Computed values

According to r²SCAN, Be2Sn2As3P in C2 has a r2SCAN phonon thermal conductivity in the a direction at room temperature from Boltzmann transport theory of 25.59 W/(m K), a lattice thermal conductivity along the b axis at room temperature (BTE, r2SCAN) of 26.20 W/(m K), a c-axis phonon thermal conductivity κph at room temperature (Boltzmann transport equation, r²SCAN meta-GGA) of 25.86 W/(m K), a Λ50 at room temperature (phonon BTE, r2SCAN) of 395.6 nm, an isotopically pure average lattice thermal conductivity at room temperature (r2SCAN, BTE) of 27.03 W/(m K) and a proportion of the scattering of heat-conducting phonons due to four-phonon processes at room temperature with the r²SCAN meta-GGA of 6.18 %. According to r²SCAN, the (1 3 1) surface of TaVB3 in Cmcm has an electron work function of 4.45 eV. According to r2SCAN, from the optical spectrum, AuSnTe in Pca21 has a Drude plasma energy ħω_p of 3.72 eV. According to r2SCAN+U, NiV2O6 in C2/c has a MFP above which phonons contribute half of κL at room temperature from the Boltzmann transport equation with r²SCAN+U of 5.5 nm and a four-phonon scattering fraction for heat-carrying modes at room temperature from the Boltzmann transport equation with r2SCAN+U of 27.5 %.